First-principles data

| formula | space group | case | functional | d(Rh–O) for the 3 closest O atoms [Å] | Rh–O stretching force constant for the 3 nearest O neighbors [eV/Å²] | Rh–O distance (4th nearest O atom) [Å] | k_stretch(Rh–O) for the 4th nearest O [eV/Å²] |
|---|---|---|---|---|---|---|---|
| wurtzite ZnO | P63mc | Rh on Zn's site, neutral, 3 unpaired electrons | hybrid DFT (HSE06) | 2.12 | 6.3 | 2.14 | 5.5 |